First-principles data

Z phase (CrTaN) / DFT (r2SCAN) / density of states within about 0.2 eV of the Fermi level: 0.350 states/eV per atom / shear modulus (Hill average): 187.3 GPa / Young's modulus (Hill average): 470.2 GPa / elastic constant C11: 630.5 GPa / elastic constant C12: 258.8 GPa / elastic constant C13: 156.0 GPa
orpiment (As₂S₃) in P2₁/c, No. 14 / DFT (r2SCAN) (remark: doubtful: it includes the strain energy of another functional's geometry) / formation energy: -0.18 eV/atom; vs lab value: formation enthalpy = -85.8 kJ/mol (α, orpiment, 298.15 K)
ordered In₀.₂Al₀.₈P₀.₄As₀.₆ in Imm2, No. 44, on the lattice of InGa4P2As3 / DFT-PBEsol / mean electron effective mass: 0.33 m_e
CaSr₂AsPO₈ in R3m, No. 160 / DFT-PBEsol / onset of strong absorption (10 per μm): 5.620 eV / reflectance at 589 nm: 9.727 % / refractive index at 589 nm: 1.906 / extinction coefficient at 589 nm: 0.000 / refractive index at 193 nm: 2.470 / extinction coefficient at 193 nm: 0.556
CaLaY2Te4 in P2/m, +1.6% uniaxial strain along [001] / rev-vdW-DF2 / density of states within about 0.2 eV of the Fermi level: 0.504 states/eV per atom / energy relative to the unstrained cell: 0.784 meV/atom / uniaxial stress, positive in tension: 0.556 GPa
Al₄SnRhSc in P4/mmm, No. 123, -0.5% biaxial strain in the (100) plane / hybrid DFT (HSE06) / calculated band gap: 0.00 eV
Zn₃Mg₃S₄Se₂ in P3m1, No. 156, +2% uniaxial strain along [1-100] / DFT-PBEsol / mean electron effective mass: 0.18 m_e
SnCdPb₆Se₈ in P2/m, No. 10 / DFT (r2SCAN) (remark: doubtful) / hole mass (harmonic mean over directions): 0.101 m_e
VPd3 in Pm-3m, spins parallel / WC / net magnetic moment: 0.30 μB/atom
ordered GeZr₀.₅Ti₀.₅O₃ in Pm, No. 6 / DFT-PBEsol / formation energy: -2.42 eV/atom
ordered LiAl₀.₅Ga₀.₅Se₂ in I4̄, No. 82 / DFT (r2SCAN) / hole mass (harmonic mean over directions): 0.560 m_e / median energy of the optical transitions: 6.404 eV
ZrGe2 in P6222 / DFT-PBEsol / formation energy: -0.62 eV/atom
In3GaPAs3 in Cm, -1% biaxial strain in the (001) plane / SevenNet-0 (machine-learned potential) / volume: 27.0 Å³/atom
AgCs₂Br₇ in I4/mmm, No. 139 / PET-OMat-S (machine-learned potential) / formation energy: -0.99 eV/atom
Y₄Eu₄Ba in I4/mmm, No. 139 / DFT (r2SCAN) / elastic constant C13: 20.18 GPa / elastic constant C33: 29.66 GPa / elastic constant C44: 21.67 GPa / largest spin moment on one atom: 7.197 μB / Poisson's ratio (Hill average): 0.272 / longitudinal speed of sound in a polycrystal: 2.672 km/s
Ru₂DyBP in Cmcm, No. 63 / DFT-PBEsol / calculated band gap: 0.00 eV
SrTaBiO6 in P312 / MACE-MPA-0 (machine-learned potential) / bulk modulus: 77 GPa
Pt₂BaSb₂ in I4/mmm, No. 139 / SG4 / formation energy: -0.71 eV/atom
ReMoTe₄ in P6̄m2, No. 187, at 6 GPa / r²SCAN+rVV10 / calculated band gap: 0.00 eV
SrNaSb in P6₃/mmc, No. 194, -0.5% uniaxial strain along [1-100] / AM05 / calculated band gap: 0.00 eV
SnCoAg₂S₄ in I4̄, No. 82 / DFT-PBEsol / shear modulus (Hill average): 18.61 GPa / Young's modulus (Hill average): 51.24 GPa / highest zone-centre vibration of the computed cell: 337.2 cm⁻¹ / largest spin moment on one atom: 1.900 μB / Poisson's ratio (Hill average): 0.377 / longitudinal speed of sound in a polycrystal: 4.317 km/s
ordered In₀.₈Al₀.₂P₀.₆As₀.₄ in I4̄m2, No. 119 / MACE-MPA-0 (machine-learned potential) / bulk modulus: 66 GPa
W₃VSe₈ in Pmm2, No. 25, -1.5% biaxial strain in the (010) plane, other dimensions held / r²SCAN+D3(BJ) / density of states within about 0.4 eV of the Fermi level: 0.281 states/eV per atom / energy relative to the unstrained cell: 6.986 meV/atom / mean in-plane stress, positive in tension: -3.768 GPa
In₂Sc₄BN₇ in I4mm, No. 107 / MACE-MPA-0 (machine-learned potential) / formation energy: -0.83 eV/atom